Crystal  Symmetry  Theory  Result
Au7GeBi2  P-4m2  DFT (r2SCAN)  imaginary part of the interband dielectric function at 3 eV 13; imaginary part of the interband dielectric function at 5 eV 5.7
orthorhombic Pd6Ag5Bi  Cmmm  DFT (r2SCAN)  imaginary part of the interband dielectric function at 3 eV 9.0; imaginary part of the interband dielectric function at 5 eV 5.0
tetragonal YTiGa  P4/nmm  DFT (r2SCAN)  imaginary part of the interband dielectric function at 3 eV 12; imaginary part of the interband dielectric function at 5 eV 6.5
CaNiCuGa2  I-4m2  DFT (r2SCAN)  imaginary part of the interband dielectric function at 0.5 eV 58; imaginary part of the interband dielectric function at 0.75 eV 41; imaginary part of the interband dielectric function at 1 eV 20; imaginary part of the interband dielectric function at 1.25 eV 15; imaginary part of the interband dielectric function at 1.5 eV 11; imaginary part of the interband dielectric function at 2 eV 12